We ran r2SCAN meta-GGA on Na$_\text{Cu}$ (site 2 of 2) in kesterite Cu$_2$ZnSnS$_4$ (1 in 8) and found that its energy of substitution is -1.12 eV.

When the (10-10) surface of Y3RuGa3Ge2 (space group P-62m) (6.0 Å film) is calculated with r2SCAN meta-GGA, the specific surface energy is 1.28 J/m².

We ran r2SCAN meta-GGA on the (010) surface of Ba2AuN2 (space group C2/c, monoclinic) (6.4 Å slab) and found that its specific surface energy is 0.55 J/m².

We ran r2SCAN meta-GGA on the (110) surface of Sc3RhNi2 (space group P4/mmm) (4.4 Å film) (remark: doubtful) and found that its density of states within about 0.2 eV of the Fermi energy is 0.680 states/eV per atom.

When V$_\text{Sn}^{0}$ (next to 6 Ni) in Ni$_3$InSn$_5$ (space group #191) (27-atom cell) is calculated with r2SCAN+SOC, the density of states within about 0.4 eV of the Fermi energy is 0.558 states/eV per atom.

We ran HSE06 hybrid DFT on Sn$_\text{Ge}$ (site 1 of 2) in Ba$_4$Ge$_2$O (space group #11) (1 in 8) and found that its density of states within about 0.4 eV of the Fermi energy is 0.204 states/eV per atom.

When the (110) face of Ti$_2$WAl (space group #123) (4.6 Å film) is calculated with optB88-vdW, the density of states within about 0.2 eV of the Fermi energy is 1.239 states/eV per atom.

We ran r2SCAN meta-GGA on the (110) face of Ag$_9$Cu (space group #47) (4.6 Å film) and found that its specific surface energy is 0.95 J/m².

When Sc$_2$Se$_3$ (space group #12) is calculated with r2SCAN meta-GGA, the unit-cell parameter a is 6.678 angstrom, the cell parameter along the b axis is 11.56 angstrom and the unit cell dimension c is 6.674 angstrom.

When In$_\text{Pb}$ in PbCdSn$_2$Se$_4$ (space group #2) (1 in 4) is calculated with HSE06 hybrid DFT, the energy of substitution is 0.47 eV.

When Sn$_\text{Se}$ in chalcopyrite CuAlSe$_2$ (1 in 16) is calculated with r2SCAN+D3(BJ), the energy of substitution is 3.37 eV.

When V$_\text{Pd}^{0}$ in LuPd$_2$Si$_2$ (space group #139) (25-atom cell, from the pure elements) is calculated with GGA-PBEsol, the formation energy is 1.94 eV.

We ran GGA-PBEsol on the (010) face of Y$_2$RhSn (space group #11) (7.7 Å film) and found that its E$_{vac}$ − E$_F$ is 3.43 eV.

We ran PET-OMat-S (machine-learned potential) on the (11$\bar{2}$0) face of CaZnAsH (space group #166) (10.2 Å film) and found that its specific surface energy is 0.59 J/m².

We ran PBEsol+DMFT on Pt$_\text{Ir}$ in Mn$_4$IrCoSi$_2$ (space group #115) (1 in 4) and found that its long-time d-shell moment in the paramagnet (maximum over sites) is 2.858 μB and its largest instantaneous d-shell magnetic moment is 3.160 μB.

We ran GGA-PBEsol on a thin (11$\bar{2}$0)-oriented layer of TiTaZnC (about 9 Å thick (on the ordered crystal's own axes), with Zr for the outermost Ti) and found that its avg. NN distance r$_{NN}$ is 2.184 angstrom, its thickness t measured between outermost atomic centres is 7.982 angstrom and its nearest-neighbour separation between a substitutional atom and the host film is 2.130 angstrom.

We ran r2SCAN+SOC on Mo$_\text{Ta}$ in TaAu$_5$ (space group #38) (1 in 6) and found that its density of states within about 0.4 eV of the Fermi energy is 0.508 states/eV per atom.

When Si$_\text{P}$ in a sheet of P$_2$WO$_8$ (1 in 6) is calculated with HSE06 hybrid DFT (remark: doubtful), the E$_{vac}$ − E$_{CBM}$ is 9.09 eV.

We ran WC on the (110) face of Cr$_2$FeAl (space group #216) (8.0 Å film) (remark: doubtful) and found that its E$_{vac}$ − E$_F$ is 4.60 eV.

We ran HSE06 hybrid DFT on Ga$_\text{Al}^{0}$ (site 3 of 3) in Co$_6$GaAl$_5$ (space group #65) (36-atom cell, from the pure elements) (remark: doubtful: it includes the strain energy of another functional's geometry) and found that its formation energy is 0.78 eV.

We ran HSE06 hybrid DFT on S$_\text{Ge}$ (5-fold site) in high-temperature Ru$_2$Ge$_3$ (1 in 24) and found that its calculated maximum gap around the Fermi energy is 0.631 eV and its calculated HOMO-LUMO energy gap ΔE$_{HL}$ is 0.150 eV. Experimentally, undoped Ru2Ge3 (tetragonal (high-temperature), P-4c2) has a band gap of 0.34 eV (high-temperature phase, from resistivity, resistivity vs temperature).

We ran HSE06 hybrid DFT on V5Al (space group Cmmm) and found that its B$_0$ is 186 GPa.

We ran DFT-LDA on Br substituting for O in cubic ReO3 (space group Pm-3m) (1 in 24) and found that its density of states within about 0.4 eV of the Fermi energy is 0.257 states/eV per atom.

When CoB2SnO6 (space group R-3) is calculated with DFT-LDA, the maximum spin magnetic moment on a single atom is 2.593 μB.